crystal; symmetry; system; theory; remark; result
hexagonal tantalum diboride (TaB2); P6/mmm; Co atom occupying a Ta lattice site; DFT-r2SCAN; "not checked against measurements; the ideal crystal is unstable in this method"; solution energy (against bulk Co and bulk Ta) 1.16 eV
trigonal ditantalum nitride (Ta2N); P-31m; interstitial H, lowest-energy site, H referenced to gas-phase H2; RPBE on rescaled r²SCAN geometries; not checked against measurements; "solution energy (without zero-point energy) 0.43 eV; solution energy (with zero-point energy from r2SCAN) 0.43 eV"